First-principles data

## amorphous GaZnO_x (Ga/Zn = 2/1), O atom (bonded to 3 Ga; 3.70 Å from the defect) at an O vacancy (charge +2; the missing O was bonded to 2 Ga and 2 Zn; nearest metals Ga at 2.2 Å, Zn at 2.4 Å, Ga at 2.4 Å, Zn at 2.7 Å and Zn at 2.8 Å)
DFT-r2SCAN results
remark: not checked against measurements; a learned potential made the glass; without the cell's charged background, about 0.2 eV higher per unit of positive charge; with the core hole its sign may differ
initial-state O 1s binding-energy shift (relative to its element's mean in the defect-free film): 0.87 eV
initial-state O 1s binding-energy shift (relative to the same atom without the defect): 0.30 eV

## amorphous GaZnO_x (Ga/Zn = 5/1), O atom (bonded to 2 Ga and 1 Zn; 3.08 Å from the defect) at interstitial H (charge -1; as H on metal; nearest metals Ga at 1.6 Å, Ga at 2.3 Å, Ga at 2.8 Å, Ga at 2.9 Å and Zn at 3.0 Å)
DFT-r2SCAN results
remark: not checked against measurements; a learned potential made the glass; usually not the lowest form at this charge; without the cell's charged background, about 0.2 eV higher per unit of positive charge; with the core hole its sign may differ
initial-state O 1s binding-energy shift (relative to its element's mean in the defect-free film): -0.17 eV
initial-state O 1s binding-energy shift (relative to the same atom without the defect): -0.11 eV

## amorphous InGaO_x (In/Ga = 2/1), O atom (bonded to 3 In and 1 Ga; 2.75 Å from the defect) at an O vacancy holding two H (charge 0; as two H on metals; the missing O was bonded to 4 In; nearest metals In at 2.2 Å, In at 2.2 Å, In at 2.3 Å, In at 2.4 Å and Ga at 3.7 Å)
DFT-r2SCAN results
remark: not checked against measurements; a learned potential made the glass; with the core hole its sign may differ
initial-state O 1s binding-energy shift (relative to its element's mean in the defect-free film): -0.29 eV
initial-state O 1s binding-energy shift (relative to the same atom without the defect): -0.08 eV

## amorphous In-Ga-Zn oxide (In:Ga:Zn = 3:2:1), O atom (bonded to 1 In and 2 Ga; 2.92 Å from the defect) at interstitial H (charge -1; as H on metal; nearest metals Ga at 1.7 Å, In at 2.1 Å, In at 2.1 Å, In at 2.9 Å and Ga at 3.2 Å)
DFT-r2SCAN results
remark: not checked against measurements; a learned potential made the glass; usually not the lowest form at this charge; without the cell's charged background, about 0.2 eV higher per unit of positive charge; with the core hole its sign may differ
initial-state O 1s binding-energy shift (relative to its element's mean in the defect-free film): 0.32 eV
initial-state O 1s binding-energy shift (relative to the same atom without the defect): -0.07 eV

## amorphous InGaZnO4 (cooled at 3 K/ps), O atom (bonded to 2 In and 2 Ga; to 2 In and 1 Ga without the defect; 2.59 Å from the defect) at interstitial H (charge -1; as H on metal; nearest metals Ga at 1.8 Å, In at 1.9 Å, Ga at 2.6 Å, In at 2.8 Å and Zn at 3.5 Å)
DFT-r2SCAN results
remark: not checked against measurements; a learned potential made the glass; usually not the lowest form at this charge; includes a lasting rearrangement of the glass; without the cell's charged background, about 0.2 eV higher per unit of positive charge; with the core hole its sign may differ
initial-state O 1s binding-energy shift (relative to its element's mean in the defect-free film): 0.19 eV
initial-state O 1s binding-energy shift (relative to the same atom without the defect): 0.17 eV

## amorphous In-Ga-Zn-O (In:Ga:Zn = 5:1:6), O atom (bonded to 2 In and 2 Zn; 3.89 Å from the defect) at an O vacancy with one H 3.3 Å away (charge -1; as H on metal; the missing O was bonded to 2 In and 2 Zn; the metals nearest to the vacant site are In at 1.6 Å, Zn at 1.8 Å, Zn at 2.0 Å, Zn at 2.3 Å and Zn at 3.6 Å)
DFT-r2SCAN results
remark: not checked against measurements; a learned potential made the glass; it may ionize in a larger cell; metals trap two of the electrons, and in HSE06 such forms are almost never as stable as charge +1; without the cell's charged background, about 0.2 eV higher per unit of positive charge; with the core hole its sign may differ
initial-state O 1s binding-energy shift (relative to its element's mean in the defect-free film): -0.02 eV
initial-state O 1s binding-energy shift (relative to the same atom without the defect): -0.19 eV

## amorphous Ga-Zn oxide (Ga:Zn = 1:1), O atom (of a hydroxyl; neighbours Ga at 1.85 Å (which has 4 O), Zn at 1.97 Å (4 O); H at 0.984 Å; 0.98 Å from the defect) at interstitial H (charge +1; as a hydroxyl; nearest metals Ga at 2.4 Å, Zn at 2.5 Å, Ga at 2.6 Å, Zn at 3.1 Å and Zn at 3.1 Å)
DFT-r2SCAN results
remark: not checked against measurements; a learned potential made the glass; includes a lasting rearrangement of the glass; without the cell's charged background, about 0.2 eV higher per unit of positive charge; with the core hole its sign may differ
initial-state O 1s binding-energy shift (relative to its element's mean in the defect-free film): 0.51 eV
initial-state O 1s binding-energy shift (relative to the same atom without the defect): 0.69 eV

## amorphous InGaO_x (In/Ga = 1/2), O atom (neighbours Ga at 1.88 Å (which has 5 O), In at 2.16 Å (5 O), In at 2.20 Å (5 O), Ga at 2.20 Å (5 O); 1.39 Å from the defect) at an O vacancy (charge 0; the missing O was bonded to 2 In and 2 Ga; nearest metals In at 1.8 Å, Ga at 2.1 Å, Ga at 2.1 Å, In at 2.6 Å and Ga at 3.3 Å)
DFT-r2SCAN results
remark: not checked against measurements; a learned potential made the glass; with the core hole its sign may differ
initial-state O 1s binding-energy shift (relative to its element's mean in the defect-free film): 0.69 eV
initial-state O 1s binding-energy shift (relative to the same atom without the defect): 1.26 eV

## amorphous In-Ga-Zn-O (In:Ga:Zn = 1:4:1), O atom (bonded to 3 Ga; 3.99 Å from the defect) at an O vacancy (charge +2; the missing O was bonded to 3 Ga; nearest metals Ga at 1.6 Å, Ga at 2.3 Å, Ga at 3.0 Å, Ga at 3.2 Å and Ga at 3.3 Å)
DFT-r2SCAN results
remark: not checked against measurements; a learned potential made the glass; includes a lasting rearrangement of the glass; without the cell's charged background, about 0.2 eV higher per unit of positive charge; with the core hole its sign may differ
initial-state O 1s binding-energy shift (relative to its element's mean in the defect-free film): -0.02 eV
initial-state O 1s binding-energy shift (relative to the same atom without the defect): 0.01 eV

## amorphous InZnO_x (In/Zn = 2/1), O atom (bonded to 2 In and 1 Zn; to 3 In and 1 Zn without the defect; 1.63 Å from the defect) at an O vacancy (charge 0; the missing O was bonded to 3 In and 1 Zn; nearest metals In at 2.0 Å, In at 2.1 Å, In at 2.5 Å, Zn at 2.8 Å and In at 3.0 Å)
DFT-r2SCAN results
remark: not checked against measurements; a learned potential made the glass; it may ionize in a larger cell; with the core hole its sign may differ
initial-state O 1s binding-energy shift (relative to its element's mean in the defect-free film): 0.14 eV
initial-state O 1s binding-energy shift (relative to the same atom without the defect): 0.16 eV